DFT results

YAgSn2S4 (space group P2/m) was studied in GGA-PBEsol, where its calculated smallest direct gap equals 0.658 eV.